When the tetragonal ThAu$_2$Si$_2$ (100) surface [#139] (4.3 Å thick film) is calculated with DFT-HSE06 (remark: doubtful: it includes the strain energy of another functional's geometry), the surface energy is 1.20 J/m2.
When the cubic Li$_2$O (110) surface [#225] (14.6 Å thick film) is calculated with DFT-PBEsol, the surface energy is 1.02 J/m2.
When the (100) surface of TaMoSi [Pnma] (13.6 Å film) is calculated with DFT-PBEsol, the surface energy is 3.31 J/m2.
We ran DFT-HSE06 on the hexagonal SrAgCu (11-20) surface [#187] (11.2 Å thick film) (remark: doubtful: it includes the strain energy of another functional's geometry) and found that its surface energy is 0.71 J/m2.
We ran DFT-HSE06 on the hexagonal Mg$_3$Y$_3$Ir$_2$Au (10-10) surface [#189] (12.7 Å thick film) (remark: doubtful: it includes the strain energy of another functional's geometry) and found that its surface energy is 1.19 J/m2.
When the tetragonal In$_2$GeTe (110) surface [#122] (6.8 Å thick film) is calculated with HISS (remark: doubtful: it includes the strain energy of another functional's geometry), the surface energy is 0.51 J/m2.
We ran revTPSS on the NaCl-type SrS (001) surface (17.9 Å thick film) (remark: doubtful: it includes the strain energy of another functional's geometry) and found that its surface energy is 0.41 J/m2.
We ran HSEsol on the tetragonal Fe$_2$Pt$_3$Ni (110) surface [#123] (5.7 Å thick film) (remark: doubtful: it includes the strain energy of another functional's geometry) and found that its surface energy is 2.24 J/m2.
When the orthorhombic PbCdSnTe$_3$ (010) surface [#44] (9.4 Å thick film) is calculated with PET-OMAD-S (machine-learned potential), the surface energy is 0.22 J/m2.
When the monoclinic ScSeS (100) surface [#4] (11.0 Å thick film) is calculated with DFT-HSE06 (remark: doubtful: it includes the strain energy of another functional's geometry), the surface energy is 0.55 J/m2.
We ran PET-OMat-S (machine-learned potential) on the orthorhombic Fe$_3$B$_4$ (010) surface [#71] (4.4 Å thick film) and found that its surface energy is 2.77 J/m2.
When the monoclinic La$_8$AuZn$_2$ (100) surface [#12] (9.0 Å thick film) is calculated with DFT-PBEsol, the surface energy is 0.99 J/m2.
We ran DFT-HSE06 on the rhombohedral RhPt$_4$ (10-11) surface [#166] (7.1 Å thick film) (remark: doubtful: it includes the strain energy of another functional's geometry) and found that its surface energy is 1.98 J/m2.
When the trigonal Al$_2$BPAs$_2$ (11-20) surface [#156] (3.7 Å thick film) is calculated with DFT-HSE06 (remark: doubtful: it includes the strain energy of another functional's geometry), the surface energy is 0.38 J/m2.
We ran vdW-DF-C09 on the orthorhombic BaPtBi$_3$ (010) surface [#31] (13.1 Å thick film) (remark: doubtful: it includes the strain energy of another functional's geometry) and found that its surface energy is 0.54 J/m2.
When the orthorhombic Nb$_6$Mo$_5$Al (001) surface [#71] (20.3 Å thick film) is calculated with r²SCAN+SOC (remark: doubtful: it includes the strain energy of another functional's geometry), the surface energy is 2.82 J/m2.
When the tetragonal KAuTe$_2$ (100) surface [#127] (12.1 Å thick film) is calculated with DFT-HSE06, the surface energy is 0.12 J/m2.
When the tetragonal SrMgAu$_5$ (100) surface [#119] (7.1 Å thick film) is calculated with rev-vdW-DF2 (remark: doubtful: it includes the strain energy of another functional's geometry), the surface energy is 1.08 J/m2.
When the tetragonal InAl$_4$PSb$_4$ (100) surface [#82] (19.2 Å thick film) is calculated with DFT-PBEsol, the surface energy is 0.91 J/m2.
We ran MACE-MPA-0 (machine-learned potential) on the tetragonal Ta$_2$Nb$_5$ (110) surface [#139] (9.3 Å thick film) and found that its surface energy is 2.08 J/m2.
We ran PET-OMAD-S (machine-learned potential) on the (100) surface of Zr2Sb [I4/mmm] (8.2 Å film) and found that its surface energy is 1.56 J/m2.
When the (010) surface of Pd6AuSb2 [C2/m] (8.3 Å film) is calculated with DFT-PBEsol, the surface energy is 1.27 J/m2.
We ran WC on the trigonal Sc$_3$As$_2$S (10-10) surface [#164] (16.3 Å thick film) (remark: doubtful: it includes the strain energy of another functional's geometry) and found that its surface energy is 1.91 J/m2.
When the (010) surface of ZrPt6Zn5 [Cmmm] (6.0 Å film) is calculated with HISS (remark: doubtful: it includes the strain energy of another functional's geometry), the surface energy is 1.78 J/m2.
We ran r²SCAN+rVV10 on the tetragonal Ta$_8$Cr (110) surface [#139] (6.9 Å thick film) and found that its surface energy is 2.87 J/m2.
When the perovskite YGaO$_3$ (100) surface (8.3 Å thick film) is calculated with DFT-r2SCAN, the surface energy is 1.45 J/m2.
When the orthorhombic SrCa$_3$Ge$_2$ (110) surface [#26] (8.5 Å thick film) is calculated with PET-OMat-S (machine-learned potential), the surface energy is 0.63 J/m2.
We ran mBEEF on the (100) surface of RhPtGe2 [Pmn21] (9.1 Å film) (remark: doubtful: it includes the strain energy of another functional's geometry) and found that its surface energy is 1.60 J/m2.
We ran DFT (LDA) on the trigonal Ca$_3$STe$_2$ (11-20) surface [#164] (8.6 Å thick film) (remark: doubtful: it includes the strain energy of another functional's geometry) and found that its surface energy is 0.78 J/m2.
We ran HSE12s on the monoclinic Ta$_{10}$Nb (001) surface [#12] (14.2 Å thick film) (remark: doubtful: it includes the strain energy of another functional's geometry) and found that its surface energy is 2.84 J/m2.
When the (100) surface of Pt7Ag4 [C2/m] (8.9 Å film) is calculated with DFT-r2SCAN, the surface energy is 1.45 J/m2.
When the tetragonal FeIn$_2$S$_4$ (101) surface [#121] (4.9 Å thick film) is calculated with DFT (LDA) (remark: doubtful: it includes the strain energy of another functional's geometry), the surface energy is 0.50 J/m2.